[HSE06 on r²SCAN+rVV10 geometries] hexagonal wurtzite Al₀.₆₇Sc₀.₃₃N with 8.33% anion-site As doping, stress-free, one quasi-random Al32Sc16N44As4 cell (remark: this method missed its lab check): computed band gap (counting any defect levels) = 2.71 eV
[HSE06] polar Pca2₁ Hf₀.₅Zr₀.₅O₂ with cation-site fractions of 12.5% Y and 6.25% Mo, stress-free, one quasi-random Hf13Zr13Y4Mo2O64 cell (remark: not checked against measurements): computed band gap (counting any defect levels) = 3.36 eV
[r²SCAN+rVV10] rock salt GaN with Mg on 12.5% of the cation sites and Ge on 12.5% of the cation sites, stress-free, one quasi-random Ga36Mg6Ge6N48 cell (remark: the same calculation in HSE06 missed its lab check): computed band gap (counting any defect levels) = 1.33 eV
[HSE06 on r²SCAN+rVV10 geometries] antipolar orthorhombic (Pbca) HfO2 with Y on 6.25% of the cation sites and compensating vacancies on 1.56% of the O sites, clamped to the polar phase's (111) plane at -1% biaxial strain, in its own lowest orientation, one quasi-random Hf30Y2O63 cell (remark: not checked against measurements): computed band gap (counting any defect levels) = 5.49 eV